DFT results

DFT (r2SCAN) run on amorphous SnO2 on Si (remark: a learned potential made the glass; this method failed its lab check) finished: density of the insulating layer = 6.070 g cm⁻³, high-frequency dielectric constant of the insulator = 4.115
DFT (r2SCAN) run on crystalline HfC/amorphous HfO2 interface (remark: a learned potential made the glass; this method failed its lab check) finished: effective work function of the metal on the dielectric = 4.539 eV
r2SCAN+rVV10 run on CdSe(10-10) (P63mc) with a SrS(100) (Fm-3m) overlayer finished: W_sep = 0.46 J/m2, shortest distance across the interface = 2.64 Å, interface dipole potential = -1.86 eV
r2SCAN+rVV10 run on Pm-3m PdCu3(111) on Pm-3m YZn(111) finished: W_sep = 3.37 J/m2, shortest distance across the interface = 2.44 Å, contact potential difference = 1.19 eV